## Sc3Ir7P4 (C2/m)
r2SCAN meta-GGA results
G: 96.5 GPa
elastic modulus: 253 GPa
Poisson's ratio ν: 0.31
D_calc: 12.8 g cm⁻³
bulk modulus of elasticity: 225 GPa
universal anisotropy factor AU: 0.29

## YPdAl3 (Pnma)
r2SCAN meta-GGA results
G: 53.8 GPa
elastic modulus: 137 GPa
Poisson's ratio ν: 0.27
D_calc: 4.89 g cm⁻³
bulk modulus of elasticity: 99.2 GPa
universal anisotropy factor AU: 0.23